| Compound | Case | Theory | Remark | Result |
|---|---|---|---|---|
| pristine (110) facet of Ta | ordered monolayer of the thiol C7H8S (R-SH → RS* + ½ H2, R = benzyl), 5.21 molecules per nm², 2 per cell | rev-vdW-DF2 | - | mean molecule–substrate bond count 3.5 per molecule; mean molecule–substrate sulfur–tantalum bond distance 2.58 angstrom |
| clean (110) facet of RuAl | ordered monolayer of the carboxylic acid C3H6O2 (R-COOH → RCOO* + ½ H2, R = ethyl), 3.99 molecules per nm², 1 per cell | rev-vdW-DF2 | r2SCAN+rVV10's magnetism here may be an artefact | mean molecule–substrate bond count 2 per molecule; mean molecule–substrate oxygen–ruthenium bond distance 2.11 angstrom |